Calculated properties

## trigonal TaW3S4Se4 [P3m1], -0.8% (0001) biaxial strain
DFT-LDA results
density of electronic states g(E) within roughly 0.4 eV on either side of the Fermi level: 0.192 states/eV per atom